Calculated properties

Rb2MgSiO4 (#82) by r²SCAN -> magnetic moment per atom 0.00 μB per atom
cubic cesium tin tribromide (#221) by r²SCAN+rVV10 -> mass density 4.24 g/cm3, E_compound − E_competing phases 6 meV atom⁻¹, cohesion energy 3.09 eV per atom
Dy2Rh2CuBi2 (#115) by PBEsol -> formation energy -0.57 eV per atom
CaLu3Pd4 (#229) by PBEsol -> mass density 10.45 g/cm3, density of states at the Fermi level 0.50 per eV per atom